Simulation summary

Task: estimate the r2SCAN meta-GGA result for BiOF [R-3m].
Answer: energy relative to the P4/nmm structure 26.47 meV/atom

Q: What does DFT-LDA give for hexagonal iron(II) selenide [P6_3mc, No. 186] (remark: doubtful: it includes the strain energy of another functional's geometry)?
A: The energy relative to the P4/nmm structure is 356.5 meV/atom.

Task: estimate the DFT-LDA result for hexagonal tungsten trisulphide [P6/mmm, No. 191] (remark: doubtful: it includes the strain energy of another functional's geometry).
Answer: energy relative to the P4/nmm structure -6.02 meV/atom

Task: estimate the DFT-LDA result for zincblende silver(I) iodide (input structure in space group I-4m2) (remark: doubtful: it includes the strain energy of another functional's geometry).
Answer: energy relative to the P4/nmm structure 9.39 meV/atom

Task: estimate the DFT-LDA result for tetragonal FeNi [P4/nmm, No. 129] (optimized starting from the Cmma phase) (remark: doubtful: it includes the strain energy of another functional's geometry).
Answer: energy relative to the P4/nmm structure 0.36 meV/atom

Task: estimate the SevenNet-0 (machine-learned potential) result for cubic lanthanum ditelluride [Pa-3, No. 205] (remark: doubtful: it includes the strain energy of another functional's geometry).
Answer: energy relative to the P4/nmm structure 198.3 meV/atom